DFT results

compound; space group; system; method; remark; result; experiment
Cr6 Ga1 Ge1; Pm3̄, #200; Pb_Ga, 1 out of 4; DFT-PBEsol; -; substitutional energy 3.1 eV; -
Cu2 Ni1 Zn3; P3̄m1, #164; -; DFT-r2SCAN; -; "unit-cell edge length a 4.106 Å; unit-cell parameter c 9.977 Å"; -
orthorhombic BeSiN2; Pna21; Pt substituting for Be, 1 in 8; DFT-PBEsol; -; "net spin magnetic moment per cell 2 μB; largest atomic spin magnetic moment 0.791 μB"; -
Al3 Co2 Pd1; P4/mmm, #123; (110) face, 5.9 Å thick layer; HSE12s; -; net magnetization 0.5 Bohr magnetons per atom; -
O8 Ti2 V1 W1; Cmmm, #65; (100) face, 9.8 Å thick layer; r²SCAN+D3(BJ); not the ground state; largest atomic spin magnetic moment 1.930 μB; -
In4 S1 Se3; Pm, #6; v_Se⁰ (site 1 of 3), pure-element reservoirs, 32-atom supercell; DFT (LDA); -; defect formation energy 2.1 eV; -
SrTe; P63/mmc; (10-10) surface, 11.9 Å film; DFT (LDA); -; IP 5.3 eV; -
Cu1 Hf1 Pd1 Pt1; I4̄m2, #119; Cu_Pt⁰, pure-element reservoirs, 32-atom supercell; r²SCAN+SOC; doubtful: it includes the strain energy of another functional's geometry; defect formation energy 1.7 eV; -
Ir2 Si1; Pnma, #62; (100) face, 5.3 Å thick layer; DFT (LDA); doubtful; electronic density of states near the Fermi level (within about 0.2 eV) 0.864 states/eV per atom; -
Si4CGe3; I-42m; (100) surface, 7.9 Å film; PET-OMat-S (machine-learned potential); -; γ_surf 1.3 J m⁻²; -
RbCuF3; -; (100) film, about 12 Å thick, with H for the outermost F; DFT-HSE06; -; largest atomic spin magnetic moment 0.835 μB; -
Ga8 S1 Se3 Te4; P1, #1; Bi_Se (site 2 of 3), 1 out of 6; rVV10; -; substitutional energy 1.6 eV; -
Cu2 Hg1 Se4 Si1; I4̄2m, #121; Si_Cu⁰, pure-element reservoirs, 32-atom supercell; DFT-PBEsol; doubtful; defect formation energy 1.9 eV; -
SrZnGa; P63/mmc; Cd substituting for Zn, 1 in 8; DFT-HSE06; -; substitutional energy 0.0 eV; -
Hf1 Si4 Ta2 W2 Zr3; Pm, #6; -; BLYP; -; calculated E_g 0.0 eV; -
spinel ZnGa₂O₄; -; Re_Ga, Re doping level: 6.25%; DFT-r2SCAN; -; "unit-cell edge length a 8.360 Å; mean dopant–neighbour distance over the 6 closest atoms 2.073 Å; lattice volume change on a per-atom basis 1.136 %"; -
wurtz-kesterite Cu₂ZnSiS₄; -; B_Si, 1 out of 4; r²SCAN+D3(BJ)-ATM; -; "calculated largest energy gap near the Fermi level 2.365 eV; calculated energy gap between occupied and unoccupied states 0.000 eV"; undoped Cu2ZnSiS4 (wurtz-stannite, Pmn21): band gap = 2.97 eV (300 K, indirect)
In1 S2 Y4; P2₁/m, #11; Ge_In, 1 out of 4; r²SCAN-L; doubtful: it includes the strain energy of another functional's geometry; substitutional energy -0.6 eV; -
Ag6 Hf3 Ti2 Zr1; Cmm2, #35; -; DFT-PBEsol; -; "electronic density of states near the Fermi level (within about 0.4 eV) 0.559 states/eV per atom; G_VRH 57.35 GPa; Young's modulus E in the Hill approximation 150.0 GPa; highest Γ-point phonon frequency of the simulation cell 239.4 cm^-1; mixing enthalpy with respect to P4mm HfZrAg₂ and P4mm HfTiAg₂ 7.910 meV per atom; Voigt-Reuss-Hill Poisson ratio ν_VRH 0.308"; -
As2 Na1 Pb2 Rb1; P3m1, #156; (112̄0) face, 10.7 Å thick layer; DFT-HSE06; -; "nearest-neighbor distance averaged over all atoms 2.895 Å; vertical distance between the film's topmost and bottommost nuclei 9.939 Å; closest atom–atom distance 2.648 Å"; -
Ca1 F6 Tc1; Fm3̄m, #225; (110) face, 8.8 Å thick layer; DFT-PBEsol; -; WF 4.9 eV; -
Ag2 Mg1 S1 Se3 Si1; Cm, #8; (010) face, 12.2 Å thick layer; DFT-HSE06; -; "nearest-neighbor distance averaged over all atoms 2.343 Å; vertical distance between the film's topmost and bottommost nuclei 12.08 Å; closest atom–atom distance 2.155 Å"; -
Al1 Ba1 Pd1 Zn1; R3m, #160; Zn_Al⁰, calculated in a cell of 32 atoms; optB88-vdW; -; electronic density of states near the Fermi level (within about 0.4 eV) 0.713 states/eV per atom; -
δ-Cr; -; Y_Cr (12-fold site), 1 out of 32; DFT-r2SCAN; -; electronic density of states near the Fermi level (within about 0.4 eV) 0.873 states/eV per atom; -